Calculations on VAu (space group No. 129) (in the unit cell of TiAu) with r²SCAN yield a DOS near E<sub>F</sub> (about ±0.2 eV) of 0.697 states/eV per atom, a spin polarisation near the Fermi level of 20.54 %, a largest atomic spin magnetic moment of 0.993 μB, a direction-averaged ω<sub>p</sub> of 4.139 eV, a ħω_p,ab of 4.470 eV and a Drude plasma frequency for light polarized along c of 3.381 eV.
Calculations on PdAg<sub>5</sub> (space group No. 65) with r²SCAN+D3(BJ)-ATM yield a DOS near E<sub>F</sub> (about ±0.2 eV) of 0.240 states/eV per atom.
Calculations on MnFe<sub>2</sub>Pt<sub>3</sub> (space group No. 10) with PBEsol (remark: not the ground state) yield a DOS near E<sub>F</sub> (about ±0.2 eV) of 0.734 states/eV per atom, a spin polarisation near the Fermi level of -9.76 %, an arithmetic mean of the Voigt and Reuss shear moduli of 97.25 GPa, a Young's modulus E in the Hill approximation of 252.2 GPa, a largest atomic spin magnetic moment of 3.508 μB and a Poisson's ratio (Voigt–Reuss–Hill average) of 0.297.
Calculations on ordered PbGe<sub>0.25</sub>Sn<sub>0.75</sub> (space group No. 38) (biaxial ε<sub>∥</sub> = -1.6%, (010) plane) with HSE06 yield a DOS near E<sub>F</sub> (about ±0.2 eV) of 0.108 states/eV per atom, a strain energy of 4.261 meV atom⁻¹ and a mean biaxial stress (tension positive) of -1.192 GPa.
Calculations on HfNb2Mo3 (space group P4/mmm) with HSE06 yield a DOS near E<sub>F</sub> (about ±0.2 eV) of 0.903 states/eV per atom.
Calculations on ZnY<sub>3</sub>N (space group No. 47) (in the unit cell of MgY<sub>3</sub>N) with r²SCAN yield a DOS near E<sub>F</sub> (about ±0.2 eV) of 0.657 states/eV per atom, a direction-averaged ω<sub>p</sub> of 2.892 eV and a (ρλ)_avg over directions of 23.18 10⁻¹⁶ Ω m².
Calculations on BaRu<sub>2</sub>Sb<sub>2</sub> (space group No. 139) with r²SCAN yield a DOS near E<sub>F</sub> (about ±0.2 eV) of 0.335 states/eV per atom.
Calculations on Hf<sub>2</sub>Ti<sub>2</sub>C (space group No. 164) with PBEsol yield a DOS near E<sub>F</sub> (about ±0.2 eV) of 0.714 states/eV per atom, an arithmetic mean of the Voigt and Reuss shear moduli of 72.47 GPa, a Young's modulus E in the Hill approximation of 182.8 GPa, a C<sub>11</sub> of 268.0 GPa, a C<sub>12</sub> of 85.31 GPa and a C<sub>13</sub> of 61.00 GPa.
With HISS, we obtain for NbPd<sub>2</sub>Al (space group No. 123) (under 2 GPa) a DOS near E<sub>F</sub> (about ±0.2 eV) of 0.437 states/eV per atom and a Fermi velocity averaged over the Fermi surface of 6.092 10⁵ m/s.
With HSE06, we obtain for Sc<sub>2</sub>CuAl<sub>3</sub> (space group No. 187) a DOS near E<sub>F</sub> (about ±0.2 eV) of 0.418 states/eV per atom.
Calculations on ZrHfAg (space group P4/nmm) (on the lattice of ZrTaAg) with SG4 yield a DOS near E<sub>F</sub> (about ±0.2 eV) of 1.203 states/eV per atom.
Calculations on Hf<sub>3</sub>NbCN<sub>3</sub> (space group No. 156) with PBEsol yield a DOS near E<sub>F</sub> (about ±0.2 eV) of 0.218 states/eV per atom, an arithmetic mean of the Voigt and Reuss shear moduli of 165.6 GPa, a Young's modulus E in the Hill approximation of 414.6 GPa, a C<sub>11</sub> of 537.0 GPa, a C<sub>12</sub> of 159.4 GPa and a C<sub>13</sub> of 135.7 GPa.
Calculations on Ti<sub>2</sub>InC MAX phase with r²SCAN+rVV10 yield a DOS near E<sub>F</sub> (about ±0.2 eV) of 0.293 states/eV per atom.
Calculations on TiCoGe (space group No. 189) (ε<sub>biax</sub> = +3.6% in the (0001) plane, all other strains zero) with WC (remark: doubtful: the average over energy may be far from the value at the Fermi level itself, and can even change the other way) yield a DOS near E<sub>F</sub> (about ±0.2 eV) of 0.839 states/eV per atom.
With PBEsol, we obtain for V2GaN (space group P63/mmc) a DOS near E<sub>F</sub> (about ±0.2 eV) of 0.773 states/eV per atom.
Calculations on Hf3Si (space group I4/mmm) with r²SCAN+rVV10 yield a DOS near E<sub>F</sub> (about ±0.2 eV) of 0.590 states/eV per atom and a Fermi velocity averaged over the Fermi surface of 4.053 10⁵ m/s.